Compound	Space group	System	Theory	Computed E<sub>gap</sub> [eV]
AlSr<sub>2</sub>SbO<sub>6</sub>	Fm-3m, #225	at 15 GPa	PBE	2.79
RuCoNa<sub>2</sub>O<sub>4</sub>	C2/m, #12	+2.4% biaxial strain in (100), no Poisson relaxation	PBE	0.00
LaBiAl2O6	R32	-	PBEsol	2.58
LaCu2Sn2	P4/nmm	+3% uniaxial strain along [001]	r²SCAN	0.00